| Crystal | Method | Remark | Adatom binding energy relative to the free atom (negative = bound) [eV] |
|---|---|---|---|
| one adsorbed S atom on an Ti(0001) substrate | DFT-PBEsol | not checked against measurements; the program warned about an electronic state | -7.059 |